{"formula": "As substituting for Ga near the interface of Al2O3 with the cation-terminated In0.5Ga0.5As(001) surface", "case": "9.3 Å into the In0.5Ga0.5As from interface 2, the lower cation-terminated (001) face of In0.5Ga0.5As against Al2O3, at a site bonded to 4 As", "xc": "HSE06", "remark": "one site in one model; this method missed its lab check", "Et − Ev (+2/+1), In0.5Ga0.5As [eV]": 0.14, "Ec − E(+2/+1), In0.5Ga0.5As [eV]": 0.38, "trap energy ET − EV for the +2/+1 transition, with respect to the a-Al2O3 valence band [eV]": 2.01, "trap depth below the conduction band of amorphous Al2O3, +2/+1 transition [eV]": 3.42, "Et − Ev (+1/0), In0.5Ga0.5As [eV]": 0.45, "Ec − E(+1/0), In0.5Ga0.5As [eV]": 0.07}